At the PBE level, YInAlN3 [Amm2] (remark: doubtful: it includes the strain energy of another functional's geometry) shows a ΔHf of -0.6 eV atom⁻¹.

According to r²SCAN, Mg2Zn2SeTe3 [Fmm2] (uniaxial strain ∥ [100]: -1.5%) has a longest Zn bond length in the first coordination shell of 2.666 Å and a strain averaged over the two transverse directions of 0.416 %.

At the PET-MAD-S 1.6 (machine-learned potential) level, HfCoGe2Si2 [R3m] ((11-20) in-plane biaxial strain of -3%) shows an atomic volume of 16 Å^3/atom.

At the RPBE level, Co3NiCu2 [Cm] (uniaxial strain ∥ [010]: +1%) shows a magnetic moment of 0.9 μB/atom.

According to HSE06, NaCl-type VH has a theoretical band-gap energy of 0.0 eV.

According to PBE, CdHgTe2 [P3m1] (+1% uniaxial strain along [11-20], other dimensions held) has a lowest optical-branch frequency at the BZ center (negative for an imaginary mode) of 20.87 1/cm.

According to PBE, Pb2FeTaO6 [Pmm2] (remark: not the ground state) has a magnetic moment of 0.4 μB/atom.

According to PBE, PrLa3Fe5Sb8 [Amm2] has a unit cell dimension a of 6.205 Å, a lattice parameter b of 6.232 Å and a lattice parameter c of 21.21 Å.